Compound & Space group & Theory & Remark & Result \\
\hline
AgSrO2 & C2/m & GW (G₀W₀@r²SCAN) & - & calculated energy gap 1.7 eV \\
FeCo5Si2 & P4/mmm & DFT-r2SCAN & - & maximum atomic magnetic moment μ$_{max}$ 2.99 μ_B; magnetization 1.32 T; abs(P(E$_{F}$)) 17 %; lowest energy among non-FM spin configurations, referenced to FM 81 meV per magnetic atom \\
IrRhThZn & P4/nmm & DFT-r2SCAN & - & magnetic moment 0.0 μB/atom \\
Mn$_{4}$Sb$_{5}$Sr & P-6m2 & DFT-r2SCAN & the magnetic order is undecided & maximum atomic magnetic moment μ$_{max}$ 3.99 μ_B; magnetization 0.71 T; abs(P(E$_{F}$)) 31 %; lowest energy among non-FM spin configurations, referenced to FM 4 meV per magnetic atom \\